bilayer of H-WSeTe (Se-W-Te from the bottom) in AbA AbA stacking, stacking listed bottom to top, anions in uppercase by optB86b-vdW (remark: not checked against measurements; sensitive to the choice of valence shells) => energy relative to AbA BcB stacking 83.12 meV per unit cell, interlayer spacing between the facing atomic planes 3.952 Å
a bilayer of H-MoSeTe (Se-Mo-Te from the bottom) midway between AbA BcB and AbA CaC stacking, sites lettered from the bottom, anions in capitals by optB86b-vdW (remark: not checked against measurements; sensitive to the choice of valence shells) => energy relative to AbA BcB stacking 23.52 meV per unit cell, interlayer spacing between the facing atomic planes 3.421 Å
two-layer MoSSe stack with atomic planes Se, Mo, S, S, Mo, Se from bottom to top, in the intermediate stacking halfway between AbA BcB and AbA CaC, with +2% biaxial strain applied, stacking notation starts at the bottom, capitals mark anions by HSE06-D3(BJ) on r2SCAN+rVV10 geometries (remark: not checked against measurements; sensitive to the layer spacing, which this method didn't relax) => energy relative to AbA BcB stacking 27.00 meV per unit cell
a bilayer of H-MoSTe (Te-Mo-S from the bottom) on H-MoSTe (S-Mo-Te from the bottom) midway between AbA BcB and AbA CaC stacking, sites lettered from the bottom, anions in capitals by HSE06-D3(BJ) on r2SCAN+rVV10 geometries (remark: not checked against measurements; sensitive to the layer spacing, which this method didn't relax) => energy relative to AbA BcB stacking 29.51 meV per unit cell
two-layer WSSe stack with atomic planes S, W, Se, Se, W, S from bottom to top, in the intermediate stacking halfway between AbA BcB and AbA CaC, with +4% biaxial strain applied, stacking notation starts at the bottom, capitals mark anions by LDA (remark: not checked against measurements) => energy relative to AbA BcB stacking 19.83 meV per unit cell, interlayer spacing between the facing atomic planes 3.200 Å